DFT results

1. ordered MgCl₁.₅Br₀.₅ (space group P3m1, #156), V_Cl× defect (site 3 of 3), supercell of 24 atoms: revPBE+D3 total spin magnetic moment of the cell 1 Bohr magnetons, largest on-site spin moment 0.032 Bohr magnetons
2. Cd5S3SeTe (space group R3m), As substituting for Te, 1 in 4: PW91 (remark: doubtful: the moment doesn't fit the electron count, so bands are partly filled on this k-mesh) total spin magnetic moment of the cell 0.556 Bohr magnetons, largest on-site spin moment 0.207 Bohr magnetons
3. Si₂GeO₆ (space group C2, #5), Ag_Ge defect, 1/4 substitution: PBE total spin magnetic moment of the cell 1 Bohr magnetons, largest on-site spin moment 0.178 Bohr magnetons
4. Ga4SnSiO10 (space group Amm2), N substituting for O (site 2 of 6), 10% N: PBE total spin magnetic moment of the cell 1 Bohr magnetons, largest on-site spin moment 0.881 Bohr magnetons